Simulation summary

At the r2SCAN+rVV10 level, Nb3Te (Pm-3n) shows a D(E) averaged from about 0.2 eV below to about 0.2 eV above E_F of 0.495 states/eV per atom. According to PBEsol, tetragonal Zr4PtIn3 (P4/mmm) has a D(E) averaged from about 0.2 eV below to about 0.2 eV above E_F of 0.701 states/eV per atom, a Hill shear modulus of 52.63 GPa, a VRH-averaged elastic modulus E of 136.6 GPa, a single-crystal elastic constant C11 of 163.9 GPa, a single-crystal elastic constant C12 of 73.93 GPa and a single-crystal elastic constant C13 of 94.81 GPa. At the MN15-L level, TaNiGa (P-62m) (on the lattice of ZrNiGa) shows a D(E) averaged from about 0.2 eV below to about 0.2 eV above E_F of 0.871 states/eV per atom. According to r2SCAN, trigonal Ru3RhCo6 (P3m1) (+4.5% strain along [1-100], no Poisson relaxation) has a D(E) averaged from about 0.2 eV below to about 0.2 eV above E_F of 1.024 states/eV per atom, a spin polarization near E_F of -15.94 % and a maximum site-projected spin moment of 2.070 μB. At the HSE06 level, orthorhombic Y2OsNiGe4 (Amm2) shows a D(E) averaged from about 0.2 eV below to about 0.2 eV above E_F of 0.389 states/eV per atom, a Hill shear modulus of 20.25 GPa, a VRH-averaged elastic modulus E of 57.22 GPa, a Hill-averaged Poisson ratio of 0.413, a polycrystalline P-wave velocity of 4.111 km/s and a speed of sound (shear waves, polycrystal) of 1.585 km/s. According to r2SCAN, hexagonal URhAl (P-62m) has a D(E) averaged from about 0.2 eV below to about 0.2 eV above E_F of 0.940 states/eV per atom, a spin polarization near E_F of 43.06 % and a maximum site-projected spin moment of 2.156 μB. Experimentally, URhAl (P-62m) has an ordered moment of 0.94 μB (ZrNiAl type, for U, polarized neutron diffraction). At the HSE06 level, tetragonal MoV2N (P4/nmm) shows a D(E) averaged from about 0.2 eV below to about 0.2 eV above E_F of 0.356 states/eV per atom, a Hill shear modulus of 119.7 GPa, a VRH-averaged elastic modulus E of 314.9 GPa, a single-crystal elastic constant C11 of 521.0 GPa, a single-crystal elastic constant C12 of 173.0 GPa and a single-crystal elastic constant C13 of 179.6 GPa. According to HSE06, rhombohedral Sc2FeCo3 (R-3m) has a D(E) averaged from about 0.2 eV below to about 0.2 eV above E_F of 0.391 states/eV per atom, a spin polarization near E_F of -36.67 % and a maximum site-projected spin moment of 2.994 μB. At the r2SCAN level, tetragonal Fe5RhNi2 (I4/mmm) shows a D(E) averaged from about 0.2 eV below to about 0.2 eV above E_F of 0.841 states/eV per atom, a spin polarization near E_F of -66.05 % and a maximum site-projected spin moment of 2.887 μB. According to PBEsol, tetragonal Ta2Ru4NiPt (P4/mmm) (constrained to the Ta2Ru4CoNi lattice) has a D(E) averaged from about 0.2 eV below to about 0.2 eV above E_F of 0.780 states/eV per atom. At the WC level, hexagonal CrPt3 (P63/mmc) shows a D(E) averaged from about 0.2 eV below to about 0.2 eV above E_F of 1.385 states/eV per atom, a spin polarization near E_F of 60.59 % and a maximum site-projected spin moment of 2.268 μB. In experiments on CrPt3 (Pm-3m), the ordered moment is 2.22 μB (for Cr, 300 K, ordered alloy). According to MS-PBEl, ZrNbSi2As2 (P4mm) has a D(E) averaged from about 0.2 eV below to about 0.2 eV above E_F of 0.242 states/eV per atom. According to TM, tetragonal Ca2Ir3As4 (P4mm) (uniaxial strain ε = -1.5% along [001]) has a D(E) averaged from about 0.2 eV below to about 0.2 eV above E_F of 0.394 states/eV per atom, an energy difference ΔE with respect to the unstrained lattice of 1.457 meV/atom and a σ (uniaxial, tension positive) of -1.676 GPa. At the r2SCAN level, trigonal AuSnBi (P3m1) shows a D(E) averaged from about 0.2 eV below to about 0.2 eV above E_F of 0.435 states/eV per atom and a mean Fermi velocity ⟨v_F⟩ of 11.53 10⁵ m/s. According to TPSS, hexagonal Hf3Zr3PdSb2 (P-62m) has a D(E) averaged from about 0.2 eV below to about 0.2 eV above E_F of 0.636 states/eV per atom. According to WC, AgZn5 (Cmmm) has a D(E) averaged from about 0.2 eV below to about 0.2 eV above E_F of 0.295 states/eV per atom.